DFT results

At the PBE0-D3(BJ)//ωB97X-D3(BJ) level, gaseous imidazole shows a first vertical ionization energy of 8.95 eV and an adiabatic ionization energy of 8.65 eV.
According to ωB97M-V//ωB97X-D3(BJ), gaseous IrH(PF3)4 (name: hydridotetrakis(trifluorophosphine)iridium) (remark: not checked against measurements) has a first vertical ionization energy of 9.45 eV, an adiabatic ionization energy of 8.26 eV, an EA (adiabatic) of 0.79 eV and a first VDE of the corresponding monoanion of 3.74 eV.
According to B2GP-PLYP-D3(BJ)//ωB97X-D3(BJ), gaseous TiCl4(AsH3) (name: (arsine)tetrachlorotitanium) (remark: not checked against measurements) has a first vertical ionization energy of 9.95 eV, an adiabatic ionization energy of 9.28 eV, a vertical electron affinity of 2.11 eV, an EA (adiabatic) of 2.61 eV and a first VDE of the corresponding monoanion of 2.94 eV.
According to ωB97M-V//ωB97X-D3(BJ), gaseous TiF2(NH2) (name: amidodifluorotitanium) (remark: not checked against measurements) has a first vertical ionization energy of 8.49 eV, an adiabatic ionization energy of 8.22 eV and a vertical electron affinity of 0.38 eV.
According to ωB97M-V//ωB97X-D3(BJ), gaseous Hf(NMe2)3(OH) (name: tris(dimethylamido)(hydroxo)hafnium) (remark: not checked against measurements) has a first vertical ionization energy of 7.81 eV and an adiabatic ionization energy of 7.09 eV.
According to B2GP-PLYP-D3(BJ)//ωB97X-D3(BJ), gaseous PEt2 (name: diethylphosphorus) (remark: not checked against measurements) has a first vertical ionization energy of 7.92 eV, an adiabatic ionization energy of 7.44 eV, a vertical electron affinity of 0.53 eV, an EA (adiabatic) of 0.69 eV and a first VDE of the corresponding monoanion of 0.75 eV.
At the B2GP-PLYP-D3(BJ)//ωB97X-D3(BJ) level, gaseous BMe(NH3) (name: ammine(methyl)boron) (remark: not checked against measurements) shows a first vertical ionization energy of 6.16 eV and an adiabatic ionization energy of 5.70 eV.
According to ωB97M-V//ωB97X-D3(BJ), gaseous Mo(C4H6)(CO)4 (name: (butadiene)tetracarbonylmolybdenum) (remark: not checked against measurements) has a first vertical ionization energy of 7.49 eV, a vertical electron affinity of 0.32 eV, an AEA (anion rearranges) of 0.72 eV and a vertical detachment energy of the rearranged negative ion of 1.83 eV.
According to r²SCAN-D4//ωB97X-D3(BJ), gaseous Rh(SiH3) (name: (silyl)rhodium) (remark: not checked against measurements) has a first vertical ionization energy of 8.47 eV, an adiabatic IP (cation undergoes rearrangement) of 7.32 eV, a vertical electron affinity of 1.33 eV, an EA (adiabatic) of 1.46 eV and a first VDE of the corresponding monoanion of 1.54 eV.
At the PBE0-D3(BJ)//ωB97X-D3(BJ) level, gaseous Ti(CF3)(OMe)3 (name: trimethoxo(trifluoromethyl)titanium) (remark: not checked against measurements) shows a first vertical ionization energy of 9.80 eV, an adiabatic ionization energy of 8.64 eV, a vertical electron affinity of -0.02 eV, an EA (adiabatic) of 1.00 eV and a first VDE of the corresponding monoanion of 1.88 eV.
At the PBE0-D3(BJ)//ωB97X-D3(BJ) level, gaseous POBr3 (name: tribromooxophosphorus) (remark: not checked against measurements) shows a first vertical ionization energy of 10.67 eV, an adiabatic ionization energy of 10.38 eV, a vertical electron affinity of 1.09 eV, an EA (adiabatic) of 2.33 eV and a first VDE of the corresponding monoanion of 3.41 eV.
At the B2GP-PLYP-D3(BJ)//ωB97X-D3(BJ) level, gaseous SiMe3(NiPr2) (name: (diisopropylamino)trimethylsilane) (remark: not checked against measurements) shows a first vertical ionization energy of 7.63 eV and an adiabatic ionization energy of 7.22 eV.
At the ωB97M-V//ωB97X-D3(BJ) level, gaseous CH2OH (name: hydroxymethyl radical) (remark: not checked against measurements) shows a first vertical ionization energy of 8.01 eV.
According to r²SCAN-D4//ωB97X-D3(BJ), gaseous Ga(OSiH3) (name: (siloxo)gallium) (remark: not checked against measurements) has a first vertical ionization energy of 9.86 eV and an adiabatic ionization energy of 9.50 eV.
At the r²SCAN-D4//ωB97X-D3(BJ) level, gaseous GaH(NH2) (name: amidohydridogallium) (remark: not checked against measurements) shows a first vertical ionization energy of 8.15 eV, an adiabatic ionization energy of 6.92 eV, a vertical electron affinity of 0.67 eV, an EA (adiabatic) of 1.11 eV and a first VDE of the corresponding monoanion of 1.44 eV.
According to ωB97M-V//ωB97X-D3(BJ), gaseous Ru(NH3) (name: ammineruthenium) (remark: not checked against measurements; a ground state's spin is unsure) has a first vertical ionization energy of 5.50 eV, an adiabatic ionization energy of 5.41 eV, a vertical electron affinity of 0.46 eV and an adiabatic EA (anion relaxes to weakly associated fragments) of 0.76 eV.
According to B2GP-PLYP-D3(BJ)//ωB97X-D3(BJ), gaseous TiF2(OH) (name: difluoro(hydroxo)titanium) (remark: not checked against measurements) has a first vertical ionization energy of 8.89 eV, an adiabatic ionization energy of 8.58 eV, a vertical electron affinity of 0.48 eV, an EA (adiabatic) of 0.58 eV and a first VDE of the corresponding monoanion of 0.97 eV.
According to PBE0-D3(BJ)//ωB97X-D3(BJ), gaseous Si(allyl)(OMe)3 (name: (allyl)trimethoxysilane) (remark: not checked against measurements) has a first vertical ionization energy of 8.83 eV and an adiabatic IP (cation undergoes rearrangement) of 8.12 eV.
At the CCSD(T)//ωB97X-D3(BJ) level, gaseous ZrOI (name: iodooxozirconium) (remark: not checked against measurements) shows a first vertical ionization energy of 7.01 eV, an adiabatic ionization energy of 7.03 eV and an EA (adiabatic) of 1.77 eV.
According to r²SCAN-D4//ωB97X-D3(BJ), gaseous Ir(dmae) (name: (2-dimethylaminoethoxo)iridium) (remark: not checked against measurements) has a first vertical ionization energy of 6.06 eV, an adiabatic ionization energy of 5.95 eV and a vertical electron affinity of 0.38 eV.
At the r²SCAN-D4//ωB97X-D3(BJ) level, gaseous MoO(Me-amd) (name: (N,N'-dimethylacetamidinato)oxomolybdenum) (remark: not checked against measurements) shows a first vertical ionization energy of 6.69 eV, an adiabatic ionization energy of 6.46 eV and a vertical electron affinity of 0.22 eV.
According to CCSD(T)//ωB97X-D3(BJ), gaseous Rh(CO)(PH3) (name: carbonyl(phosphine)rhodium) (remark: not checked against measurements) has a first vertical ionization energy of 7.35 eV, a vertical electron affinity of 1.14 eV, an EA (adiabatic) of 1.49 eV and a first VDE of the corresponding monoanion of 1.99 eV.
At the PBE0-D3(BJ)//ωB97X-D3(BJ) level, gaseous TeH(SMe) (name: hydrido(methanethiolato)tellurium) (remark: not checked against measurements) shows a first vertical ionization energy of 8.58 eV, an adiabatic ionization energy of 7.97 eV, an EA (adiabatic) of 0.87 eV and a first VDE of the corresponding monoanion of 1.77 eV.
At the B2GP-PLYP-D3(BJ)//ωB97X-D3(BJ) level, gaseous Zn(vinyl)2 (name: divinylzinc) (remark: not checked against measurements) shows a first vertical ionization energy of 9.50 eV and an adiabatic ionization energy of 8.99 eV.